PBEsol gives WO$_2$ [P2$_1$/c] a mean distance from W to its 7 nearest neighbours of 2.070 Å.